Calculated properties

Q: What does r²SCAN give for B2 ZnSc (space group Pm-3m)?
A: The intermediate principal plasma energy normalized to the largest is 1, the solar absorption efficiency of a flat surface is 49 %, the visible light transmittance of a film 200 nm thick is 0.00 %, the −ε′/ε″ (555 nm) is 0.00, the reflectivity at 555 nm is 48 % and the reflectance contrast between polarisations at 555 nm is 0 points.